Simulation summary

α-quartz silica in P3221, No. 154, hydrogen–vacancy complex (H_i–V_O), in its lowest form at each charge | HSE06 (remark: not checked against measurements) | charge-state transition level (+1/-1) referenced to the VBM: 5.21 eV | pressure dependence of the (+1/-1) level above E_V, d(E_T − E_V)/dP: 14 meV/GPa | pressure dependence of the (+1/-1) level depth below E_C, d(E_C − E_T)/dP: 91 meV/GPa